Simulation summary

Within LAK with a full core hole on r2SCAN geometries, an O atom (of a hydroxyl; neighbours Zn at 1.99 Å (which has 4 O), In at 2.15 Å (5 O), Zn at 2.32 Å (5 O); H at 0.987 Å; 0.99 Å from the defect) at interstitial H (charge +1; as a hydroxyl; nearest metals Zn at 2.3 Å, Zn at 2.4 Å, In at 2.7 Å, Zn at 2.9 Å and In at 2.9 Å) in amorphous oxide of In and Zn in the atomic ratio 2:1 (1 eV broadening, energy scale calibrated to ZnO's measured peak) (remark: not checked against measurements; a learned potential made the glass) is found to have an O K-edge absorption cross section at the 1st of 2 peaks of 1.16 Mb and a X-ray absorption cross-section σ at the 2nd of 2 O K-edge peaks of 0.93 Mb.

An O atom (neighbours Zn at 2.05 Å (which has 4 O), Zn at 2.07 Å (4 O), Zn at 2.07 Å (5 O), In at 2.16 Å (5 O)) in amorphous In-Zn oxide (In:Zn = 1:2) (defect-free, quenched sample 6, 1 eV broadening, energy scale calibrated to ZnO's measured peak) was studied in LAK with a full core hole on r2SCAN geometries (remark: not checked against measurements; a learned potential made the glass), where its O K-edge absorption cross section at the 1st of 4 peaks equals 0.85 Mb, its X-ray absorption cross-section σ at the 2nd of 4 O K-edge peaks equals 0.90 Mb, its O K-edge XAS peak height (absolute cross section, 3rd of 4 peaks) equals 0.83 Mb and its σ_abs at the 4th of 4 O K-edge maxima equals 0.51 Mb.

Within r2SCAN with a full core hole, an O atom (neighbours Ga at 1.79 Å (which has 4 O), Ga at 1.85 Å (5 O), Zn at 1.98 Å (4 O)) in low-density amorphous InGaZnO4 (5.53 g/cm³) (defect-free, quenched sample 8, 1 eV broadening, energy scale calibrated to ZnO's measured peak) (remark: not checked against measurements; a learned potential made the glass) is found to have an O K-edge absorption cross section at the 1st of 3 peaks of 1.02 Mb, a X-ray absorption cross-section σ at the 2nd of 3 O K-edge peaks of 1.05 Mb and an O K-edge XAS peak height (absolute cross section, 3rd of 3 peaks) of 0.44 Mb.

An O atom (of a hydroxyl; neighbours In at 2.22 Å (which has 6 O), In at 2.24 Å (7 O), In at 2.35 Å (6 O); H at 0.984 Å; 0.98 Å from the defect) at interstitial H (charge +1; as a hydroxyl; nearest metals Ga at 2.4 Å, In at 2.6 Å, In at 2.7 Å, In at 2.9 Å and Ga at 3.1 Å) in amorphous oxide of In and Ga in the atomic ratio 1:2 (1 eV broadening, energy scale calibrated to ZnO's measured peak) was studied in LAK with a full core hole on r2SCAN geometries (remark: not checked against measurements; a learned potential made the glass), where its O K-edge absorption cross section at the 1st of 3 peaks equals 1.21 Mb, its X-ray absorption cross-section σ at the 2nd of 3 O K-edge peaks equals 1.17 Mb and its O K-edge XAS peak height (absolute cross section, 3rd of 3 peaks) equals 0.44 Mb.

An O atom (neighbours Ga at 1.82 Å (which has 5 O), Zn at 1.89 Å (4 O), Zn at 1.99 Å (3 O); 2.48 Å from the defect) at an O vacancy (charge 0; the missing O was bonded to 2 Ga and 2 Zn; nearest metals Zn at 1.6 Å, Ga at 1.6 Å, Zn at 2.2 Å, Ga at 2.3 Å and Ga at 3.2 Å) in amorphous oxide of Ga and Zn in the atomic ratio 5:1 (1 eV broadening, energy scale calibrated to ZnO's measured peak) was studied in r2SCAN with a full core hole (remark: not checked against measurements; a learned potential made the glass), where its O K-edge absorption cross section at the 1st of 3 peaks equals 1.16 Mb, its X-ray absorption cross-section σ at the 2nd of 3 O K-edge peaks equals 0.53 Mb and its O K-edge XAS peak height (absolute cross section, 3rd of 3 peaks) equals 0.41 Mb.

An O atom (neighbours Ga at 1.91 Å (which has 5 O), Zn at 2.03 Å (5 O), Zn at 2.06 Å (4 O), In at 2.11 Å (6 O)) in In-Ga-Zn oxide (amorphous, 1:4:1 metal atomic ratio) (defect-free, quenched sample 7, 1 eV broadening, energy scale calibrated to ZnO's measured peak) was studied in r2SCAN with a full core hole (remark: not checked against measurements; a learned potential made the glass), where its absorption cross-section at the only O K-edge peak equals 1.27 Mb.

Within r2SCAN with half a core hole, an O atom (neighbours In at 2.08 Å (which has 5 O), Ga at 2.11 Å (5 O), In at 2.14 Å (5 O), Zn at 2.14 Å (4 O); 2.79 Å from the defect) at an O vacancy (charge +2; the missing O was bonded to 1 In, 1 Ga and 1 Zn; nearest metals Zn at 2.3 Å, In at 2.4 Å, Ga at 2.6 Å, In at 3.0 Å and In at 3.2 Å) in In-Ga-Zn oxide (amorphous, 2:3:1 metal atomic ratio) (1 eV broadening, energy scale calibrated to ZnO's measured peak) (remark: not checked against measurements; a learned potential made the glass; includes a lasting rearrangement of the glass) is found to have an O K-edge absorption cross section at the 1st of 2 peaks of 0.83 Mb and a X-ray absorption cross-section σ at the 2nd of 2 O K-edge peaks of 1.15 Mb.

Within LAK with a full core hole on r2SCAN geometries, an O atom (neighbours In at 2.05 Å (which has 5 O), In at 2.07 Å (6 O), In at 2.08 Å (5 O)) in amorphous In-Ga-Zn oxide (In:Ga:Zn = 5:1:6) (defect-free, quenched sample 5, 1 eV broadening, energy scale calibrated to ZnO's measured peak) (remark: not checked against measurements; a learned potential made the glass) is found to have an O K-edge absorption cross section at the 1st of 3 peaks of 0.79 Mb, a X-ray absorption cross-section σ at the 2nd of 3 O K-edge peaks of 0.63 Mb and an O K-edge XAS peak height (absolute cross section, 3rd of 3 peaks) of 0.65 Mb.

Within r2SCAN with half a core hole, an O atom (of a hydroxyl; neighbours Ga at 1.89 Å (which has 4 O), Ga at 2.15 Å (5 O); H at 0.999 Å; 1.0 Å from the defect) at interstitial H (charge +1; as a hydroxyl; nearest metals Ga at 2.4 Å, Zn at 2.6 Å, Zn at 2.6 Å, Ga at 2.6 Å and Zn at 2.7 Å) in amorphous oxide of Ga and Zn in the atomic ratio 1:1 (1 eV broadening, energy scale calibrated to ZnO's measured peak) (remark: not checked against measurements; a learned potential made the glass) is found to have an O K-edge absorption cross section at the 1st of 2 peaks of 0.74 Mb and a X-ray absorption cross-section σ at the 2nd of 2 O K-edge peaks of 1.71 Mb.

Within r2SCAN with a full core hole, an O atom (neighbours Ga at 1.86 Å (which has 4 O), Ga at 1.89 Å (4 O), Ga at 1.95 Å (5 O)) in amorphous In-Ga oxide (In:Ga = 1:5) (defect-free, quenched sample 7, 1 eV broadening, energy scale calibrated to ZnO's measured peak) (remark: not checked against measurements; a learned potential made the glass) is found to have an O K-edge absorption cross section at the 1st of 3 peaks of 1.46 Mb, a X-ray absorption cross-section σ at the 2nd of 3 O K-edge peaks of 1.07 Mb and an O K-edge XAS peak height (absolute cross section, 3rd of 3 peaks) of 0.40 Mb.

An O atom (neighbours Ga at 1.86 Å (which has 4 O), Zn at 1.99 Å (4 O), In at 2.12 Å (6 O), Zn at 2.13 Å (4 O)) in amorphous In-Ga-Zn oxide (In:Ga:Zn = 4:2:3) (defect-free, quenched sample 6, 1 eV broadening, energy scale calibrated to ZnO's measured peak) was studied in r2SCAN with a full core hole (remark: not checked against measurements; a learned potential made the glass), where its O K-edge absorption cross section at the 1st of 3 peaks equals 1.12 Mb, its X-ray absorption cross-section σ at the 2nd of 3 O K-edge peaks equals 1.13 Mb and its O K-edge XAS peak height (absolute cross section, 3rd of 3 peaks) equals 0.39 Mb.

Within LAK with a full core hole on r2SCAN geometries, an O atom (neighbours Zn at 1.91 Å (which has 3 O), In at 2.11 Å (6 O), Zn at 2.13 Å (4 O), Zn at 2.18 Å (4 O); 2.73 Å from the defect) at an O vacancy (charge +2; the missing O was bonded to 4 Zn; nearest metals Zn at 1.5 Å, Zn at 1.9 Å, Zn at 2.8 Å, Zn at 2.9 Å and Zn at 3.0 Å) in amorphous In-Zn oxide (In:Zn = 1:3) (1 eV broadening, energy scale calibrated to ZnO's measured peak) (remark: not checked against measurements; a learned potential made the glass; includes a lasting rearrangement of the glass) is found to have an O K-edge absorption cross section at the 1st of 2 peaks of 1.08 Mb and a X-ray absorption cross-section σ at the 2nd of 2 O K-edge peaks of 0.39 Mb.

Within r2SCAN with half a core hole, an O atom (of a hydroxyl; neighbours Zn at 2.01 Å (which has 4 O), Zn at 2.03 Å (4 O), Zn at 2.07 Å (4 O); H at 0.968 Å; 0.97 Å from the defect) at interstitial H (charge +1; as a hydroxyl; nearest metals Zn at 2.3 Å, Zn at 2.5 Å, Zn at 2.5 Å, Zn at 2.6 Å and Zn at 2.7 Å) in amorphous oxide of Ga and Zn in the atomic ratio 1:5 (1 eV broadening, energy scale calibrated to ZnO's measured peak) (remark: not checked against measurements; a learned potential made the glass) is found to have an absorption cross-section at the only O K-edge peak of 1.30 Mb.

Within r2SCAN with half a core hole, an O atom (neighbours In at 2.10 Å (which has 5 O), In at 2.12 Å (5 O), In at 2.18 Å (6 O), In at 2.54 Å (6 O)) in amorphous In-Zn oxide (In:Zn = 5:1) (defect-free, quenched sample 4, 1 eV broadening, energy scale calibrated to ZnO's measured peak) (remark: not checked against measurements; a learned potential made the glass) is found to have an O K-edge absorption cross section at the 1st of 4 peaks of 1.36 Mb, a X-ray absorption cross-section σ at the 2nd of 4 O K-edge peaks of 0.75 Mb, an O K-edge XAS peak height (absolute cross section, 3rd of 4 peaks) of 0.83 Mb and a σ_abs at the 4th of 4 O K-edge maxima of 0.72 Mb.

An O atom (neighbours In at 2.07 Å (which has 5 O), In at 2.10 Å (4 O), In at 2.13 Å (5 O)) in In-Ga-Zn oxide (amorphous, 3:2:1 metal atomic ratio) (defect-free, quenched sample 2, 1 eV broadening, energy scale calibrated to ZnO's measured peak) was studied in r2SCAN with a full core hole (remark: not checked against measurements; a learned potential made the glass), where its O K-edge absorption cross section at the 1st of 2 peaks equals 1.29 Mb and its X-ray absorption cross-section σ at the 2nd of 2 O K-edge peaks equals 0.79 Mb.

An O atom (neighbours Zn at 1.95 Å (which has 4 O), Zn at 2.00 Å (4 O), Zn at 2.02 Å (4 O), In at 2.13 Å (5 O)) in amorphous oxide of In and Zn in the atomic ratio 1:1 (defect-free, quenched sample 7, 1 eV broadening, energy scale calibrated to ZnO's measured peak) was studied in r2SCAN with a full core hole (remark: not checked against measurements; a learned potential made the glass), where its O K-edge absorption cross section at the 1st of 2 peaks equals 1.03 Mb and its X-ray absorption cross-section σ at the 2nd of 2 O K-edge peaks equals 0.45 Mb.

Within LAK with a full core hole on r2SCAN geometries, an O atom (of a hydroxyl; neighbours Ga at 1.90 Å (which has 4 O), Ga at 1.93 Å (4 O); H at 1.000 Å; 1.0 Å from the defect) at interstitial H (charge +1; as a hydroxyl; nearest metals Ga at 2.4 Å, Zn at 2.5 Å, Ga at 2.5 Å, Ga at 2.6 Å and Zn at 3.3 Å) in amorphous Ga-Zn oxide (Ga:Zn = 2:1) (1 eV broadening, energy scale calibrated to ZnO's measured peak) (remark: not checked against measurements; a learned potential made the glass) is found to have an O K-edge absorption cross section at the 1st of 2 peaks of 1.16 Mb and a X-ray absorption cross-section σ at the 2nd of 2 O K-edge peaks of 1.45 Mb.

An O atom (neighbours Ga at 1.86 Å (which has 4 O), In at 2.07 Å (6 O), In at 2.09 Å (6 O); 2.92 Å from the defect) at an O vacancy (charge +2; the missing O was bonded to 4 In; nearest metals In at 2.5 Å, In at 2.6 Å, In at 2.7 Å, In at 2.8 Å and Ga at 2.9 Å) in amorphous oxide of In and Ga in the atomic ratio 3:1 (1 eV broadening, energy scale calibrated to ZnO's measured peak) was studied in r2SCAN with a full core hole (remark: not checked against measurements; a learned potential made the glass), where its O K-edge absorption cross section at the 1st of 2 peaks equals 0.97 Mb and its X-ray absorption cross-section σ at the 2nd of 2 O K-edge peaks equals 0.75 Mb.

An O atom (neighbours Zn at 1.90 Å (which has 3 O), Zn at 1.94 Å (4 O), Zn at 1.98 Å (4 O), Zn at 2.03 Å (4 O); 3.02 Å from the defect) at an O vacancy (charge 0; the missing O was bonded to 1 In and 3 Zn; nearest metals In at 2.1 Å, Zn at 2.2 Å, Zn at 2.5 Å, Zn at 2.7 Å and Zn at 3.1 Å) in amorphous In-Zn oxide (In:Zn = 1:5) (1 eV broadening, energy scale calibrated to ZnO's measured peak) was studied in r2SCAN with a full core hole (remark: not checked against measurements; a learned potential made the glass; it may ionize in a larger cell), where its absorption cross-section at the only O K-edge peak equals 1.07 Mb.

An O atom (neighbours Ga at 1.90 Å (which has 4 O), Zn at 2.02 Å (4 O), In at 2.13 Å (5 O), In at 2.32 Å (5 O); 1.67 Å from the defect) at an O vacancy (charge +2; the missing O was bonded to 2 In, 1 Ga and 1 Zn; nearest metals Ga at 1.6 Å, Zn at 2.1 Å, In at 2.6 Å, In at 2.8 Å and Zn at 3.4 Å) in amorphous In-Ga-Zn oxide (In:Ga:Zn = 2:1:2) (1 eV broadening, energy scale calibrated to ZnO's measured peak) was studied in r2SCAN with half a core hole (remark: not checked against measurements; a learned potential made the glass), where its O K-edge absorption cross section at the 1st of 4 peaks equals 1.14 Mb, its X-ray absorption cross-section σ at the 2nd of 4 O K-edge peaks equals 0.86 Mb, its O K-edge XAS peak height (absolute cross section, 3rd of 4 peaks) equals 0.57 Mb and its σ_abs at the 4th of 4 O K-edge maxima equals 0.53 Mb.

Within r2SCAN with a full core hole, an O atom (neighbours Ga at 1.85 Å (which has 4 O), Zn at 1.88 Å (4 O), In at 2.09 Å (5 O)) in amorphous In-Ga-Zn oxide (In:Ga:Zn = 1:2:1) (defect-free, quenched sample 8, rearranged to a lower form, 1 eV broadening, energy scale calibrated to ZnO's measured peak) (remark: not checked against measurements; a learned potential made the glass) is found to have an O K-edge absorption cross section at the 1st of 4 peaks of 1.13 Mb, a X-ray absorption cross-section σ at the 2nd of 4 O K-edge peaks of 0.87 Mb, an O K-edge XAS peak height (absolute cross section, 3rd of 4 peaks) of 0.57 Mb and a σ_abs at the 4th of 4 O K-edge maxima of 0.39 Mb.

Within r2SCAN with half a core hole, an O atom (neighbours Ga at 1.84 Å (which has 4 O), In at 2.09 Å (5 O), Ga at 2.19 Å (5 O)) in amorphous oxide of In and Ga in the atomic ratio 1:1 (defect-free, quenched sample 8, 1 eV broadening, energy scale calibrated to ZnO's measured peak) (remark: not checked against measurements; a learned potential made the glass) is found to have an O K-edge absorption cross section at the 1st of 4 peaks of 0.98 Mb, a X-ray absorption cross-section σ at the 2nd of 4 O K-edge peaks of 0.78 Mb, an O K-edge XAS peak height (absolute cross section, 3rd of 4 peaks) of 0.84 Mb and a σ_abs at the 4th of 4 O K-edge maxima of 0.60 Mb.

An O atom (neighbours Ga at 1.80 Å (which has 4 O), Ga at 1.91 Å (5 O), In at 2.08 Å (5 O)) in In-Ga-Zn oxide (amorphous, 4:1:1 metal atomic ratio) (defect-free, quenched sample 6, 1 eV broadening, energy scale calibrated to ZnO's measured peak) was studied in LAK with a full core hole on r2SCAN geometries (remark: not checked against measurements; a learned potential made the glass), where its O K-edge absorption cross section at the 1st of 2 peaks equals 1.08 Mb and its X-ray absorption cross-section σ at the 2nd of 2 O K-edge peaks equals 0.68 Mb.

An O atom (neighbours In at 2.11 Å (which has 6 O), In at 2.13 Å (6 O), In at 2.20 Å (5 O), In at 2.35 Å (6 O); 2.3 Å from the defect) at an O vacancy (charge +2; the missing O was bonded to 4 In; nearest metals In at 2.1 Å, In at 2.3 Å, In at 2.6 Å, In at 2.7 Å and In at 3.3 Å) in amorphous form of In2O3 (1 eV broadening, energy scale calibrated to ZnO's measured peak) was studied in r2SCAN with a full core hole (remark: not checked against measurements; a learned potential made the glass), where its O K-edge absorption cross section at the 1st of 4 peaks equals 1.16 Mb, its X-ray absorption cross-section σ at the 2nd of 4 O K-edge peaks equals 0.62 Mb, its O K-edge XAS peak height (absolute cross section, 3rd of 4 peaks) equals 0.69 Mb and its σ_abs at the 4th of 4 O K-edge maxima equals 0.44 Mb.